TiCr5 in C2/m by MACE-MPA-0 (machine-learned potential) -> K_0 188 GPa
ScAlN2 in R-3m by optB88-vdW -> volume per atom 9.9 Å^3/atom